Computed values

At the r2SCAN+D3(BJ) level, ordered Al₀.₇₅In₀.₂₅Se [Cm, monoclinic] shows a mean nearest-neighbour (NN) distance of indium for a coordination number of 4 of 2.632 Å and a mean nearest-neighbour (NN) distance of aluminum for a coordination number of 4 of 2.489 Å.
According to r2SCAN, As1 B2 Ga2 In2 Sb5 [Pmm2, orthorhombic] has a mean nearest-neighbour (NN) distance of indium for a coordination number of 4 of 2.760 Å.
At the r2SCAN level, Al1 As1 In3 Sb3 [Cm, monoclinic] shows a mean nearest-neighbour (NN) distance of indium for a coordination number of 4 of 2.788 Å and a mean nearest-neighbour (NN) distance of aluminum for a coordination number of 4 of 2.632 Å.